compound; space group; system; functional; remark; theoretical bandgap [eV]; experiment
Ca2O4Sn; Pbam; +3% biaxial strain parallel to (001); HLE17; -; 3.63; unstrained Ca2O4Sn (Pbam): band gap 5.05 eV
Mg2O7Zn5; Imm2; -; DFT-HSE06; -; 2.99; -
NaPbMnH6; F-43m; -; PBEsol+SOC; -; 0.00; -
AuCu3; Pmm2; -; DFT (LDA); -; 0.00; AuCu3 (phase not stated): band gap 0 eV (metallic, no gap)
Cd6Se5Te; P1; -; DFT-HSE06; doubtful; 0.77; -
NbIrCo2; Amm2; -1% uniaxial strain along [010]; mBEEF; -; 0.00; -
Cu2Sc3AlO8; R-3m; -; DFT-r2SCAN; -; 0.00; -
In5MgZr4; P4/mmm; -; OFR2; -; 0.00; -
Ba3C3N3Rh; P63/m; +1.6% strain applied along the [11-20] axis; DFT-r2SCAN; -; 0.56; -
ordered In0.5Ga0.5As; P3m1; +2.4% (10-10) biaxial strain, out-of-plane dimension fixed; DFT-r2SCAN; -; 0.00; In0.5Ga0.5As (alloy): band gap 0.8 eV (polycrystal, 100 K, direct, n = 5e16 to 2.5e18 cm-3, photoconductivity)
C14H12N2S4; P-1; at 4 GPa; HSE06+D3(BJ); -; 1.69; -
CuSe6Y3; P-1; +2% strain applied along the [001] axis; DFT-HSE06; doubtful; 0.21; -